First-principles data

| Compound | Space group | System | Method | ⁶⁹Ga quadrupolar coupling constant CQ [MHz] | Voronoi spin population of the atom [electrons] |
|---|---|---|---|---|---|
| wurtzite GaN | P63mc | interstitial N next to interstitial N, charge +1, spin 1/2, about C1 symmetry, nucleus: Ga with 4 N at 1.91 to 1.96 Å, 2.45 Å from the atom with the most spin | PBEsol on HSE06 geometries | 20.7 | 0.011 |